First-principles data

compound, case, method, remark, Δ_subH at 298 K [kJ/mol]
solid Ga(C8H14NO)(NMe2)2 (C8H14NO has SMILES CC([O-])=CC(C)=NC(C)C), "molecular crystal, space group P21/c, Z = 4 in the primitive cell", rev-vdW-DF2, this method missed its lab check on differences between like compounds; this functional's sublimation energies depend on the pseudopotentials, 116.9
sublimation Ga2(C3H7S)6(s) → Ga2(C3H7S)6(g) (C3H7S has SMILES CC(C)[S-]), "molecular crystal, space group P-1, 1 formula unit per primitive cell, hypothetical, built from the Al analogue's crystal structure with Al swapped out, one ordered configuration of a disordered crystal", PBE0-D4//rev-vdW-DF2, the same calculation in rev-vdW-DF2 missed its lab check on differences between like compounds, 138.0